compound & symmetry & method & lead of the best antiparallel order over parallel spins by the RPA [meV per magnetic atom] \\
\hline
F$_5$Fe$_3$O$_2$ & P2$_1$/c & derived from the RPA on the spins' coupling (on r2SCAN+U's orbitals) & 164 \\
Fe$_2$Mn$_2$O$_5$ & P3m1 & derived from the RPA on the spins' coupling (on r2SCAN+U's orbitals) & 259 \\
CrCuF$_8$ & Cmcm & derived from the RPA on the spins' coupling (on r2SCAN+U's orbitals) & 58 \\
CuF$_6$KNi & F$\bar{4}$3m & derived from the RPA on the spins' coupling (on r2SCAN+U's orbitals) & 254 \\